Computed values

| crystal | space group | theory | result |
|---|---|---|---|
| Cs₂UI₂Cl₄ | I4/mmm, tetragonal | r²SCAN+U | electron density of states mass 20 m_e; effective density of conduction states at 300 K 2.3e+21 per cm³; distance to the next conduction band of its spin 0.36 eV; distance to the conduction bottom of the other spin 0.94 eV; hole mass 12 m_e; hole density of states mass 6.9 m_e |
| RbTl(SeO$_4$)$_2$ | R$\bar{3}$ | r2SCAN | electron density of states mass 0.68 m_e; effective density of conduction states at 300 K 1.4e+19 per cm³; distance to the next conduction band 2.47 eV; hole mass 5.0 m_e; hole density of states mass 8.1 m_e; effective density of valence states at 300 K 5.7e+20 per cm³ |
| rubidium lanthanum cerium telluride Rb$_3$LaCe$_2$Te$_6$ | C2/m | r²SCAN+rVV10 | electron density of states mass 22 m_e; effective density of conduction states at 300 K 2.5e+21 per cm³; distance to the next conduction band of its spin 0.00 eV; hole density of states mass 29 m_e; effective density of valence states at 300 K 3.9e+21 per cm³; distance to the next valence band of its spin 0.82 eV |
| RuC$_4$O$_4$F$_6$ | P$\bar{1}$ | r²SCAN+rVV10 | electron density of states mass 8.3 m_e; effective density of conduction states at 300 K 6e+20 per cm³; distance to the next conduction band of its spin 0.07 eV; distance to the conduction bottom of the other spin 0.96 eV; hole density of states mass 19 m_e; effective density of valence states at 300 K 2.1e+21 per cm³ |
| Bi2SnS4 | C2/m | r²SCAN+rVV10 | electron density of states mass 0.55 m_e; effective density of conduction states at 300 K 1e+19 per cm³; distance to the next conduction band 0.97 eV; hole mass 0.36 m_e; hole density of states mass 1.0 m_e; effective density of valence states at 300 K 2.6e+19 per cm³ |
| Ba2SrRhO6 | Fm-3m | r2SCAN | electron density of states mass 1.3 m_e; effective density of conduction states at 300 K 3.7e+19 per cm³; distance to the next conduction band of its spin 0.41 eV; hole mass 2.7 m_e; hole density of states mass 4.2 m_e; effective density of valence states at 300 K 2.2e+20 per cm³ |
| CuRhGeS$_4$ | Imma | r2SCAN | electron density of states mass 0.43 m_e; effective density of conduction states at 300 K 7e+18 per cm³; distance to the next conduction band 0.37 eV; hole mass 0.90 m_e; hole density of states mass 1.6 m_e; effective density of valence states at 300 K 5.1e+19 per cm³ |
| cesium strontium bismuth phosphide Cs$_2$Sr$_2$BiP | P4mm | r²SCAN+rVV10 | electron density of states mass 0.23 m_e; effective density of conduction states at 300 K 2.7e+18 per cm³; distance to the next conduction band 0.30 eV; hole mass 1.4 m_e; hole density of states mass 3.4 m_e; effective density of valence states at 300 K 1.6e+20 per cm³ |
| Sr2YNbO6 | P21/c | r2SCAN | electron density of states mass 1.0 m_e; effective density of conduction states at 300 K 2.6e+19 per cm³; distance to the next conduction band 0.06 eV; hole mass 6.7 m_e; hole density of states mass 15 m_e; effective density of valence states at 300 K 1.4e+21 per cm³ |
| ordered Mg$_{0.5}$Hg$_{0.5}$Se$_{0.5}$S$_{0.5}$ | R3m | r²SCAN+rVV10 | electron density of states mass 0.11 m_e; effective density of conduction states at 300 K 9e+17 per cm³; distance to the next conduction band 2.43 eV; hole mass 0.73 m_e; hole density of states mass 1.8 m_e; effective density of valence states at 300 K 6.3e+19 per cm³ |
| tantalum pentafluoride (TaF$_5$) | C2/c | r²SCAN+rVV10 | electron density of states mass 8.5 m_e; effective density of conduction states at 300 K 6.2e+20 per cm³; distance to the next conduction band 0.02 eV; hole mass 21 m_e; hole density of states mass 25 m_e; effective density of valence states at 300 K 3.2e+21 per cm³ |
| barium yttrium gallium telluride Ba$_2$YGaTe$_5$ | Cmc2$_1$ | r²SCAN+rVV10 | electron density of states mass 0.30 m_e; effective density of conduction states at 300 K 4.1e+18 per cm³; distance to the next conduction band 0.47 eV; hole mass 0.68 m_e; hole density of states mass 0.86 m_e; effective density of valence states at 300 K 2e+19 per cm³ |
| ordered Rb$_{1.5}$Na$_{0.5}$CeS$_3$ | C2/m | r²SCAN+rVV10 | electron density of states mass 25 m_e; effective density of conduction states at 300 K 3.1e+21 per cm³; distance to the next conduction band 0.00 eV; hole mass 3.6 m_e; hole density of states mass 11 m_e; effective density of valence states at 300 K 9e+20 per cm³ |
| barium cadmium oxide BaCd$_2$O$_3$ | Pmmn | r2SCAN | electron density of states mass 0.28 m_e; effective density of conduction states at 300 K 3.8e+18 per cm³; distance to the next conduction band 1.60 eV; hole mass 1.3 m_e; hole density of states mass 4.1 m_e; effective density of valence states at 300 K 2.1e+20 per cm³ |
| potassium barium thorium selenide K$_2$BaThSe$_4$ | P2/m | r²SCAN+rVV10 | electron density of states mass 0.92 m_e; effective density of conduction states at 300 K 2.2e+19 per cm³; distance to the next conduction band 0.76 eV; hole mass 1.2 m_e; hole density of states mass 2.0 m_e; effective density of valence states at 300 K 7.3e+19 per cm³ |
| FeTeCl$_7$ | P1 | r²SCAN+U+rVV10 | electron density of states mass 11 m_e; effective density of conduction states at 300 K 8.9e+20 per cm³; distance to the next conduction band of its spin 0.02 eV; distance to the conduction bottom of the other spin 0.04 eV; hole mass 4.4 m_e; hole density of states mass 6.1 m_e |